DFT results

Compound, Space group, Case, Theory, Remark, Result, lab value
vanadium dioxide(R), -, -, PBE, -, mean density of states in a window of roughly ±0.2 eV centred on EF 0.509 states/eV per atom; spin polarization P close to the Fermi level 96.34 %; Voigt–Reuss–Hill shear modulus 117.4 GPa; Young's modulus (Voigt–Reuss–Hill average) 300.2 GPa; elastic constant C11 301.7 GPa; elastic constant C12 206.9 GPa, -
TiVC2, R-3m, -, PBE, -, mean density of states in a window of roughly ±0.2 eV centred on EF 0.412 states/eV per atom; Fermi velocity averaged over the Fermi surface 4.153 10⁵ m/s, -
TmLa, P-6m2, +2.25% shear strain between [1-100] and [11-20], PBE, -, mean density of states in a window of roughly ±0.2 eV centred on EF 4.575 states/eV per atom; Fermi velocity averaged over the Fermi surface 0.889 10⁵ m/s; spin polarization P close to the Fermi level -70.05 %; largest single-site spin moment (m_max) 1.256 μ_B; energy relative to the unstrained structure 0.622 meV atom⁻¹; τ 0.240 GPa, -
iron diantimonide, Pnnm, -, PBEsol, doubtful, mean density of states in a window of roughly ±0.2 eV centred on EF 0.496 states/eV per atom, -
TaMoN2, P-3m1, +1.6% biaxial strain in the (10-10) plane, PBE, -, mean density of states in a window of roughly ±0.2 eV centred on EF 0.417 states/eV per atom; Fermi velocity averaged over the Fermi surface 5.801 10⁵ m/s; energy relative to the unstrained structure 11.33 meV atom⁻¹; mean in-plane stress σ∥ (positive = tensile) 10.51 GPa, -
manganese arsenide, P6_3/mmc, on the lattice of MnSb, rSCAN, -, mean density of states in a window of roughly ±0.2 eV centred on EF 0.314 states/eV per atom; Fermi velocity averaged over the Fermi surface 6.225 10⁵ m/s; spin polarization P close to the Fermi level 52.50 %; largest single-site spin moment (m_max) 4.152 μ_B, "unstrained MnAs (NiAs type, P63/mmc): ordered moment = 3.4 μB (for Mn)"
NbW3CrN5, P3m1, -1% biaxial strain in the (0001) plane, PBEsol, -, mean density of states in a window of roughly ±0.2 eV centred on EF 0.562 states/eV per atom; spin polarization P close to the Fermi level 17.13 %, -
ZrNb4C2N3, R3m, -, PBE, -, mean density of states in a window of roughly ±0.2 eV centred on EF 0.416 states/eV per atom, -
rock salt hafnium nitride, Fm-3m, -1.2% biaxial strain in the (001) plane, optB88-vdW, -, mean density of states in a window of roughly ±0.2 eV centred on EF 0.293 states/eV per atom; Fermi velocity averaged over the Fermi surface 11.18 10⁵ m/s; energy relative to the unstrained structure 7.204 meV atom⁻¹; mean in-plane stress σ∥ (positive = tensile) -8.741 GPa, -
Pt2GeSi, Pmm2, on the lattice of Ni2GeSi, PBE, -, mean density of states in a window of roughly ±0.2 eV centred on EF 0.104 states/eV per atom, -
Zr4CN3, Pm-3m, "+2.4% biaxial strain in the (001) plane, other dimensions held", PBE, -, mean density of states in a window of roughly ±0.2 eV centred on EF 0.304 states/eV per atom, -
rock salt niobium nitride, -, -, LAK, -, mean density of states in a window of roughly ±0.2 eV centred on EF 0.519 states/eV per atom, -
fluorite-type nickel disilicide, -, -, PBE, -, mean density of states in a window of roughly ±0.2 eV centred on EF 0.304 states/eV per atom; Fermi velocity averaged over the Fermi surface 6.913 10⁵ m/s, -
HfTiN2, P-6m2, -, PBE, -, mean density of states in a window of roughly ±0.2 eV centred on EF 0.282 states/eV per atom; Fermi velocity averaged over the Fermi surface 3.999 10⁵ m/s, -
Cu3AsSe2S2, Cmm2, -, MS2, -, mean density of states in a window of roughly ±0.2 eV centred on EF 0.212 states/eV per atom, -
W3Mo, R-3m, "+3.6% biaxial strain in the (11-20) plane, other dimensions held", r2SCAN, -, mean density of states in a window of roughly ±0.2 eV centred on EF 0.445 states/eV per atom; Fermi velocity averaged over the Fermi surface 7.526 10⁵ m/s; energy relative to the unstrained structure 82.91 meV atom⁻¹; mean in-plane stress σ∥ (positive = tensile) 21.37 GPa, -
PtAu, P-6m2, +0.75% biaxial strain in the (0001) plane, PBE, doubtful, mean density of states in a window of roughly ±0.2 eV centred on EF 0.523 states/eV per atom, -
MnFe2Si, Fm-3m, -, r2SCAN, -, mean density of states in a window of roughly ±0.2 eV centred on EF 0.907 states/eV per atom; Fermi velocity averaged over the Fermi surface 1.544 10⁵ m/s; spin polarization P close to the Fermi level 99.44 %; largest single-site spin moment (m_max) 2.838 μ_B, -
NbCrN2, P4/mmm, "+3% uniaxial strain along [100], other dimensions held", LDA, -, mean density of states in a window of roughly ±0.2 eV centred on EF 0.488 states/eV per atom; Fermi velocity averaged over the Fermi surface 5.578 10⁵ m/s; spin polarization P close to the Fermi level 5.43 %; largest single-site spin moment (m_max) 2.081 μ_B, -
CuPt-ordered InGaSb2, R3m, -, LDA, doubtful, mean density of states in a window of roughly ±0.2 eV centred on EF 0.026 states/eV per atom, -
SrAu5, P6/mmm, "+1.5% uniaxial strain along [0001], other dimensions held", WC, -, mean density of states in a window of roughly ±0.2 eV centred on EF 0.330 states/eV per atom, -
CuZnS2, P3m1, +2% biaxial strain in the (0001) plane, PBEsol, -, mean density of states in a window of roughly ±0.2 eV centred on EF 0.483 states/eV per atom; Fermi velocity averaged over the Fermi surface 3.855 10⁵ m/s; energy relative to the unstrained structure 6.677 meV atom⁻¹; mean in-plane stress σ∥ (positive = tensile) 2.891 GPa, -
NbMo3, Cmmm, -, optB88-vdW, -, mean density of states in a window of roughly ±0.2 eV centred on EF 0.532 states/eV per atom; Fermi velocity averaged over the Fermi surface 7.039 10⁵ m/s, -
BaHg, Pm-3m, +2% biaxial strain in the (001) plane, PBE, -, mean density of states in a window of roughly ±0.2 eV centred on EF 0.743 states/eV per atom; Fermi velocity averaged over the Fermi surface 6.209 10⁵ m/s; mean in-plane stress σ∥ (positive = tensile) 0.902 GPa, -